Calculated properties

formula  space group  method  result
La<sub>2</sub>CaGeO<sub>6</sub>  R-3, no. 148  DFT-r2SCAN  shortest Ge–O bond length 1.91 angstrom; shortest Ca–O bond length 2.26 angstrom; shortest La–O bond length 2.39 angstrom
Ir<sub>6</sub>FeTi<sub>5</sub>  Immm, no. 71  DFT-r2SCAN  atomic volume 14.6 Å³/atom
Cr<sub>2</sub>CeKO<sub>8</sub>  P-3m1, no. 164  r2SCAN+U  net magnetic moment μ 0.08 μB/atom
Np2PuO6  Immm  r2SCAN+U  distance to the convex hull 2 meV atom⁻¹; crystal density 11.26 g/cm3
claudetite II (As<sub>2</sub>O<sub>3</sub>)  -  r2SCAN+rVV10  mean atoms-in-molecules (AIM) basin volume for As 17.3 Å3; mean atoms-in-molecules (AIM) basin volume for O 15.1 Å3
VLiCsCl<sub>6</sub>  P312, no. 149  r2SCAN+U+rVV10  computed direct band gap 1.12 eV
Au<sub>2</sub>Mg<sub>5</sub>Ba  Immm, no. 71  DFT-r2SCAN  shortest Mg–Au bond length 2.69 angstrom; shortest Ba–Au bond length 3.53 angstrom
C<sub>14</sub>H<sub>12</sub>CuN<sub>4</sub>O<sub>4</sub>  P2<sub>1</sub>/c, no. 14  r2SCAN+rVV10  bulk-to-shear modulus ratio 2.19; compressional wave velocity 4.22 km/s; sound velocity v<sub>T</sub> (shear mode) 2.25 km/s; average elastic wave velocity v<sub>m</sub> 2.51 km/s; T<sub>Debye</sub> 353 K; minimum phonon thermal conductivity 1.1 W/m-K
Sc<sub>2</sub>CaTe<sub>4</sub>  Imma, no. 74  r2SCAN+rVV10  electric field gradient (EFG) V<sub>zz</sub> at calcium nuclei -0.97 ×10²¹ V/m²; asymmetry parameter of the electric field gradient at Ca 0.07; size of the Ca NMR quadrupolar coupling C<sub>Q</sub> 0.952 MHz; highest pure quadrupole resonance frequency of calcium 0.204 MHz
Zn<sub>4</sub>Pd<sub>2</sub>Sc<sub>3</sub>  C2/m, no. 12  DFT-r2SCAN  ΔH<sub>f</sub> -0.54 eV per atom
SnInPd<sub>4</sub>Sr<sub>2</sub>  P-3m1, no. 164  DFT-r2SCAN  hyperbolic bandwidth 0.00 eV; absorptive part ε<sub>2</sub> of the interband dielectric function averaged from 800 to 2500 nm 9.3
Li<sub>2</sub>Rb<sub>2</sub>GeO<sub>4</sub>  P-1, no. 2  DFT-r2SCAN  bulk-to-shear modulus ratio 2.00; compressional wave velocity 4.49 km/s; sound velocity v<sub>T</sub> (shear mode) 2.46 km/s; average elastic wave velocity v<sub>m</sub> 2.74 km/s; T<sub>Debye</sub> 332 K; minimum phonon thermal conductivity 0.86 W/m-K
AgDyGe  P-62m, no. 189  DFT-r2SCAN  resistivity × MFP, worst axis 222 ×10⁻¹⁶ Ω m²
C<sub>8</sub>H<sub>22</sub>N<sub>8</sub>NiO<sub>10</sub>  P-1, no. 2  r2SCAN+rVV10  mean atoms-in-molecules (AIM) basin volume for Ni 8.6 Å3; mean atoms-in-molecules (AIM) basin volume for C 5.5 Å3; mean atoms-in-molecules (AIM) basin volume for O 15.0 Å3; mean atoms-in-molecules (AIM) basin volume for N 14.6 Å3; mean atoms-in-molecules (AIM) basin volume for H 3.1 Å3
Al<sub>7</sub>Zn  Fm-3m, no. 225  DFT-r2SCAN  bulk modulus 92 GPa
CoCr<sub>2</sub>V<sub>3</sub>  P4/mmm, no. 123  DFT-r2SCAN  shortest V–Cr bond length 2.51 angstrom; shortest V–Co bond length 2.52 angstrom
NbAgS<sub>3</sub>  P-1, no. 2  r2SCAN+rVV10 shifted to the HSE06 gap  n<sub>∞</sub> 3.88; high-frequency dielectric constant 15.1; index of refraction n for 589 nm light 3.39; Δn(λ → ∞) 1.014; birefringence at a wavelength of 589 nm 0.532; lowest photon energy with direct absorption coefficient α<sub>dir</sub> ≥ 1 μm⁻¹ 0.73 eV
La<sub>2</sub>Ca<sub>2</sub>Sb<sub>2</sub>N  I4/mmm, no. 139  r2SCAN+rVV10  absorptive part ε<sub>2</sub> of the interband dielectric function averaged from 800 to 2500 nm 3.3
Sc3MgPt2  Pmc21  DFT-r2SCAN  real dielectric function ε<sub>1</sub>(633 nm) -2.8; imaginary part of the dielectric constant at a wavelength of 633 nm 16
V<sub>2</sub>RbCsBr<sub>8</sub>  R-3, no. 148  r2SCAN+U+rVV10  magnetisation μ<sub>0M</sub> 0.11 T
Ag<sub>3</sub>CsS<sub>2</sub>  C2/m, no. 12  DFT-r2SCAN  C44 15.1 GPa; C55 13.7 GPa; C66 9.8 GPa; C15 -3.6 GPa; C25 3.7 GPa; C35 3.3 GPa
ordered Mg<sub>0.2</sub>Zn<sub>0.8</sub>Ga  C2/m, no. 12  DFT-r2SCAN  Fermi-level density of states 0.24 per eV per atom
Ca<sub>2</sub>SiO<sub>5</sub>H<sub>2</sub>  Pbca, no. 61  DFT-r2SCAN  valence-band separation E<sub>v1</sub> − E<sub>v2</sub> 0.00 eV
CaB2S4  R-3  DFT-r2SCAN  ΔH<sub>f</sub> -1.02 eV per atom